compound  space group  theory  formation energy per atom [eV atom⁻¹]
La2Ti2O5Te2  I4/mmm  r2SCAN  -2.90